Computed values

Cs$_{2}$NaVI$_{6}$ (P$\bar{3}$m1), +4.5% shear deformation between [1$\bar{1}$00] and [0001] by DFT-LDA (remark: doubtful: the average over energy may be far from the value at the Fermi level itself, and can even change the other way) → DOS near E$_{F}$ (about ±0.2 eV) 0.734 states/eV per atom
Sc$_{5}$Rh$_{4}$Cu (P4/mmm), +4.5% shear deformation between [100] and [001] by r2SCAN meta-GGA → DOS near E$_{F}$ (about ±0.2 eV) 0.402 states/eV per atom, energy relative to the unstrained structure 5.686 meV/atom, tangential stress 2.502 GPa
TaTiCo$_{6}$ (Pmm2), under biaxial strain of -2% in the (001) plane by DFT (PBEsol) → DOS near E$_{F}$ (about ±0.2 eV) 1.136 states/eV per atom, spin polarization around the Fermi energy -45.97 %, max. atomic spin moment m$_{s}$ 0.975 Bohr magnetons, energy relative to the unstrained structure 11.86 meV/atom, average in-plane stress (tensile positive) -8.324 GPa
Sc$_{2}$GeN (P6$_{3}$/mmc) by DFT (PBEsol) → DOS near E$_{F}$ (about ±0.2 eV) 0.296 states/eV per atom
CuCo$_{2}$Sn$_{2}$ (Pmma), (100) biaxial strain, ε$_{∥}$ = +1.6%, ε$_{⊥}$ = 0 by DFT (PBEsol) → DOS near E$_{F}$ (about ±0.2 eV) 0.685 states/eV per atom, spin polarization around the Fermi energy -18.65 %, max. atomic spin moment m$_{s}$ 0.405 Bohr magnetons, energy relative to the unstrained structure 7.675 meV/atom, average in-plane stress (tensile positive) 5.338 GPa
AuSbO$_{2}$ (R$\bar{3}$m), at the lattice parameters of InSbO$_{2}$ by r2SCAN meta-GGA → DOS near E$_{F}$ (about ±0.2 eV) 1.236 states/eV per atom, ⟨v$_{F}$⟩ 2.727 10⁵ m/s
Mo2FeB2 (P4/mbm), +0.8% biaxial strain in the (110) plane by r2SCAN meta-GGA → DOS near E$_{F}$ (about ±0.2 eV) 0.474 states/eV per atom, spin polarization around the Fermi energy 8.75 %, max. atomic spin moment m$_{s}$ 2.261 Bohr magnetons, energy relative to the unstrained structure 2.472 meV/atom, average in-plane stress (tensile positive) 4.687 GPa
Nb3WAl2B2 (P3m1) by HSE06 hybrid DFT → DOS near E$_{F}$ (about ±0.2 eV) 0.316 states/eV per atom
V3C2 (Cmcm) by rev-vdW-DF2 → DOS near E$_{F}$ (about ±0.2 eV) 0.486 states/eV per atom
Sc$_{4}$Bi$_{3}$Se (Cmmm) by DFT (PBEsol) → DOS near E$_{F}$ (about ±0.2 eV) 0.397 states/eV per atom
MnFeCo$_{3}$PtNi$_{2}$ (P2/m), under biaxial strain of +3.6% in the (001) plane by rVV10 → DOS near E$_{F}$ (about ±0.2 eV) 1.111 states/eV per atom, spin polarization around the Fermi energy -25.56 %, max. atomic spin moment m$_{s}$ 3.033 Bohr magnetons
NiSi (nickel monosilicide) (C2/m), at the lattice parameters of NiGe by HSE06 hybrid DFT → DOS near E$_{F}$ (about ±0.2 eV) 0.243 states/eV per atom